First-principles data

formula; system; functional; remark; result
thermal ALD of NiSi2 on Si-terminated NiSi2(111) from NiCp(NO), then Si2H6; doses: 10 Pa for 2 s then 100 Pa for 10 s, with 5 s purges; a mean-field microkinetic model on RPBE//rev-vdW-DF2 (worse than guessing on published processes); "this model missed its lab check; growth from the precursor alone may be false; the model has no sink for the precursor's carbon, so any that stays limits growth; saturation is unsure, as dense layers rebuild the surface; no growth of NiSi2, with solid C favoured; that may be false, as this functional puts deposition too far uphill; not yet steady"; "net Ni atom uptake per ALD cycle at 400 °C 0.012 atoms/nm²; net Si atom uptake per ALD cycle at 400 °C 0.0053 atoms/nm²"
NiSi grown by thermal ALD on Ni/Si-terminated NiSi(111) with sequential pulses of Ni(Me-AMD)2 and then SiH3CH3; doses: 10 Pa for 2 s then 100 Pa for 10 s, with 5 s purges, Me-amd: N,N'-dimethylacetamidinate; a mean-field microkinetic model on r2SCAN+rVV10//rev-vdW-DF2 (worse than guessing on published processes); "this model missed its lab check; growth from the precursor alone may be false; the precursor already loosens a ligand as it lands; the model has no sink for the precursor's carbon, so any that stays limits growth; unlimited, CVD-like growth from an endless supply of gas, off the film's composition, with solid C favoured"; "net Ni atom uptake per ALD cycle at 200 °C 7.2 atoms/nm²; net Si atom uptake per ALD cycle at 200 °C 0.023 atoms/nm²; net Ni atom uptake per ALD cycle at 300 °C 420 atoms/nm²; net Si atom uptake per ALD cycle at 300 °C 1.6 atoms/nm²"
thermal ALD of Ni2Si on Ni-terminated δ-Ni2Si(100) (axes b < a < c) from NiCp2, then SiH2I2; doses: 10 Pa for 2 s then 100 Pa for 10 s, with 5 s purges; a mean-field microkinetic model on optB88-vdW//rev-vdW-DF2 (worse than guessing on published processes); "this model missed its lab check; the model has no sink for the precursor's carbon, so any that stays limits growth; some by-products' volatility is assumed; saturation is unsure, as dense layers rebuild the surface; no growth of Ni2Si, with solid C favoured; that may be false, as this functional puts deposition too far uphill; not yet steady; a gap in growth may be false, as a full layer can jam in the model"; "net Ni atom uptake per ALD cycle at 400 °C 0.00 atoms/nm²; net Si atom uptake per ALD cycle at 400 °C 0.0069 atoms/nm²"